Computed values

formula & symmetry & case & theory & remark & result & measured \\
\hline
Ge7Se6Te & C2/m & at 1.5 GPa & DFT-PBEsol & - & average volume per atom 22 A^3/atom & - \\
ZrGeO4 & P-4m2 & - & DFT (LDA) & - & average electron effective mass 0.27 mₑ & - \\
wurtzite CdS & - & +3% uniaxial strain along [11-20], other dimensions held & PBE0@PBE & - & calculated Eg 2.7 eV & unstrained CdS (P63mc): band gap = 2.42 eV (bulk) \\
BaSi & Cmcm & - & AM05 & doubtful & mean magnitude of the group velocity on the Fermi surface 2.704 10⁵ m/s & - \\
Tl2BiAsSnS6 & P3 & - & MACE-MPA-0 (machine-learned potential) & without LO-TO splitting & highest optical phonon frequency at Γ 326 1/cm & - \\
Mn2Fe2PtNi5 & P4mm & -0.5% uniaxial strain along [001] & RPBE & - & density of electronic states g(E) within roughly 0.2 eV on either side of the Fermi level 0.985 states/eV per atom; spin polarisation of the electronic states near the Fermi level -48.13 %; maximum spin magnetic moment on a single atom 3.468 Bohr magnetons & - \\
Mo4Cr4CN7 & P3m1 & +1.6% biaxial strain in the (0001) plane & DFT-PBE & doubtful & density of electronic states g(E) within roughly 0.4 eV on either side of the Fermi level 0.611 states/eV per atom; ΔE vs. the undeformed cell 9.413 meV/atom; mean in-plane stress σ∥ (positive = tensile) 10.02 GPa & - \\
SnSi3C2Ge2 & Cm & - & DFT-PBEsol & - & density of electronic states g(E) within roughly 0.2 eV on either side of the Fermi level 0.243 states/eV per atom & - \\